DFT results

GeSeS (I2_12_12_1) | r²SCAN | modulus of rigidity (G): 15 GPa | Young's modulus E: 36 GPa
(5 1 0)-oriented Sc5O2 surface (C2/c) | r²SCAN | electron work function: 3.37 eV
Zr4BN2 (Cmcm) | isotropic Eliashberg theory in r²SCAN | superconducting critical temperature Tc from the isotropic Eliashberg equations: 0.2 K
ordered Sc2Te2.5S0.5 (C2/m) | r²SCAN+rVV10 | formation energy: -1.46 eV per atom
chalcopyrite BeSnP2 | HSE06 | formation energy: -0.29 eV per atom
Zn2Co3O8 (P63mc) | r²SCAN | formation energy: -1.29 eV per atom
ScCoGa3 (Pm-3m) | r²SCAN | net transport spin polarization along the majority-spin direction: -29 % | ħω_p (minimum over directions): 2.54 eV | free-carrier plasma frequency along the direction where it is highest: 2.54 eV | resistivity–mean free path product: 27.0 10⁻¹⁶ Ω m² | resistivity–mean free path product along the most favorable axis: 27.0 10⁻¹⁶ Ω m² | ρ × λ (worst-case axis): 27.0 10⁻¹⁶ Ω m²
Sc3Fe2Si3 (Cmcm) | GGA-PBEsol | calculated band gap: 0.00 eV
Li2ZrTeO6 (R3) | r²SCAN+rVV10 | total magnetic moment per atom: 0.00 μ_B/atom
CuInTeS (I2_12_12_1) | r²SCANh | calculated smallest direct band-gap energy Eg,dir: 0.85 eV | calculated fundamental gap including spin–orbit effects: 0.73 eV | density ρ: 5.51 g/cc | formation energy ΔEcp relative to the most competing phases: 50 meV atom⁻¹
cubic perovskite SrSnO3 | r²SCAN (remark: without LO-TO splitting) | highest phonon wavenumber at q = 0 (without LO–TO splitting): 703 1/cm
BaZn3Al2 (Cmcm) | r²SCAN | modulus of rigidity (G): 26 GPa | Young's modulus E: 67 GPa
MgIrIn2 (Cmcm) | r²SCAN | total magnetic moment per atom: 0.00 μ_B/atom
CdBeS2 (I-42d) | HSE06 | calculated band gap: 3.57 eV
Sr3TiNb4O15 (Pc) | r²SCAN | total magnetic moment per atom: 0.00 μ_B/atom
Rh (Fm-3m) | r²SCAN | electrical resistivity due to phonon scattering at 300 K in the direction of highest conductivity (r²SCAN plus any spin-orbit coupling correction): 4.58 μΩ·cm
NiAs-type ScTe, spin-orbit: if heavy | the Boltzmann equation for a metal (r²SCAN, scaled by Ziman's formula, with PBEsol's spin-orbit correction) | r2SCAN Ziman electron-phonon resistivity at 77 K, SOC-corrected where applicable: 7.19 μΩ·cm
ZnO | B3LYP | calculated smallest direct band-gap energy Eg,dir: 2.78 eV | density ρ: 5.51 g/cc | formation energy ΔEcp relative to the most competing phases: -1030 meV atom⁻¹ [lab value: band gap 3.37 eV (300 K), density 5.606 g/cm³ (zincite)]
LiScSi2O6 clinopyroxene (C2/c) | r²SCAN | K0: 112 GPa [lab value: bulk modulus 111 GPa (clinopyroxene HT-C2/c)]
rhombohedral Lu6MoO12 (R-3) | HSE06 | formation energy: -3.33 eV per atom
BaAgScTe3 (Cmcm) | r²SCAN | calculated band gap: 0.70 eV
CsNaAg2Te2 (P-3m1) | r²SCAN+rVV10 | average volume per atom: 30.3 A^3/atom
Ca2Pb3O8 (C2/m) | r²SCAN | effective electron mass mn* in the direction of lowest mass: 0.36 m0 | maximum directional electron effective mass: 0.42 m0 | energy of the next band above the CBM at the same k-point, relative to the CBM: 2.38 eV | minimum energy separation to the next conduction band for states near the CBM: 2.27 eV | energy separation between the CBM and the opposite-spin conduction band edge: 0.00 eV | mh* along the lightest direction: 2.23 m0
BeAl2SiN4 (I-42m) | strained cells' levels (r²SCAN, without spin-orbit coupling) | deformation potential E_def of the valence band: 2.5 eV
InMoO4 (Cmmm) | r²SCAN | formation energy: -1.95 eV per atom
NdFe2Al (Pmma) | r²SCAN+rVV10, from the optical spectrum | intraband plasma frequency: 3.11 eV
CuPdO2 (Pmmm) | r²SCAN | modulus of rigidity (G): 29 GPa | Young's modulus E: 82 GPa
Y4As3 (R-3m) | rev-vdW-DF2 | formation energy: -1.35 eV per atom
Nb3Se4 (P6_3/m) | r²SCAN+D4 | K0: 80 GPa
Hf2Al4C5 (R-3m) | the Boltzmann equation for a metal (on r²SCAN's electron-phonon coupling, with PBEsol's spin-orbit correction) | electron MFP at 300 K (r²SCAN, incl. SOC correction if any): 7.8 nm | phonon-limited electrical resistivity at 300 K: 56.05 μΩ·cm | 300 K resistivity of 8-nm-wide square nanowires from r2SCAN, corrected for spin-orbit interaction where applicable: 68.7 μΩ·cm | Drude relaxation time at 300 K (r2SCAN, with any spin-orbit correction): 16.4 fs | resistivity anisotropy ρ_max/ρ_min (r2SCAN, with any spin-orbit correction): 5.05 | electrical resistivity due to phonon scattering at 300 K in the direction of highest conductivity (r²SCAN plus any spin-orbit coupling correction): 41.06 μΩ·cm
MgPt3O6 (Cmmm) | Boltzmann equation in r²SCAN+U | off-diagonal share of the phonon thermal conductivity at 300 K in an r2SCAN+U BTE calculation: 0.62 % | κL,max/κL,min at 300 K from the r²SCAN+U phonon BTE: 1.70 | r2SCAN+U BTE phonon thermal conductivity κph in the direction of poorest heat conduction at 300 K: 22.71 W m⁻¹ K⁻¹ | mean relative phonon linewidth at 300 K (BTE, r2SCAN+U): 1.00 % | κl,avg at T = 300 K from r²SCAN+U: 30.7 W m⁻¹ K⁻¹
(0 0 1)-oriented scheelite-type YAsO4 surface | r²SCAN | ionisation energy: 7.68 eV